SrPd4Si in #51, neutral Sr self-interstitial, 24-atom supercell, referenced to the pure elements | DFT-r2SCAN (remark: doubtful) | defect formation energy 1.4 eV
Au4Ag7Sb in #12 | DFT-r2SCAN | mean density of states in a window of roughly ±0.4 eV centred on E_F 0.245 states/eV per atom